First-principles data

Calculations on hexagonal In2GaAlO6 (P-6m2) (under biaxial strain of +1.6% in the (0001) plane) with r²SCAN yield a calculated lowest direct band-gap energy E_dir of 2.662 eV. Calculations on BaAuIn3 (I4mm) (+2% biaxial strain in the (110) plane, other dimensions held) with GGA-PBEsol (remark: without LO-TO splitting) yield a highest optical phonon frequency at Γ of 138 cm⁻¹.